First-principles data

According to r2SCAN, YMnAl2 (Cmcm) has an incompressibility of 79 GPa.
According to r2SCAN, Ta6C5 (P3_112) has an incompressibility of 283 GPa.
According to r2SCAN, Mg4RuPtGe2 (P-6m2) has an incompressibility of 99 GPa.
At the r2SCAN level, AgScCr2O8 (I-4m2) shows an incompressibility of 111 GPa.
According to r2SCAN+rVV10, Sr3LaSe4 (Cmmm) has an incompressibility of 53 GPa.
At the r2SCAN level, Ca2ZrTiSi2O10 (P-1) shows an incompressibility of 126 GPa.
At the r2SCAN level, AgCd2AlO4 (I-42m) shows an incompressibility of 113 GPa.
According to r2SCAN, MgScVS4 (Imma) has an incompressibility of 79 GPa.